Calculations on the aqueous oxidation of the Si-Si bond of SiF-Si at a corner of a ten-atom cage cut from silicon and capped with H, as on a (111) face (a cluster model of silicon) by peracetic acid with HF (3 more explicit waters, c(etchant) = 1 mol/L, etchant preassembled, oxidation in multiple steps) with ωB97M-V/C-PCM//B3LYP-D4 (remark: this method missed its lab check) yield a Gibbs energy barrier at 25 °C (largest rise from the reactants or any minimum reached first) of 93.8 kJ/mol and a log10 of the Eyring rate per bond in s⁻¹ (25 °C, 1 mol/L of preassociated etchant) of -3.6.
Calculations on a substitutional indium impurity at the aluminum site in alpha-aluminium oxide (charge state -2, In relaxed off-center) with r2SCAN + T-matrix (remark: not checked against measurements; the defect's scattering is probably a little low; a charged defect's resonance can depend on the cell's size) yield a lowest resonant phonon-scattering frequency (sharp or broad, from the scattering phase shifts) of 3.3 THz.
Calculations on H2 adsorbed on Al-terminated Al3Ti(110) precovered with 21.4 H per nm² (1.4 nm² surface supercell) with r2SCAN+rVV10//rev-vdW-DF2 (remark: the same calculation in rev-vdW-DF2 missed its lab check on clean surfaces) yield an adsorption energy (negative if bound) of -0.07 eV and a change in adsorption energy from the clean surface (positive if weaker) of -0.02 eV.
With harmonic transition-state theory on rev-vdW-DF2, we obtain for the reaction SiFN(CH3)2* → N(CH3)2* + SiF* on Si-terminated ZrSi2(021) (axes c < a < b) (remark: this method missed its lab check on barriers) a log10 of the forward rate constant in s⁻¹ (200 °C) of 7.4, a log10 of the forward rate constant in s⁻¹ (300 °C) of 8.4, a log10 of the forward rate constant in s⁻¹ (400 °C) of 9.0 and a log10 of the backward rate constant in s⁻¹ (300 °C, per site at unit coverages) of 2.4.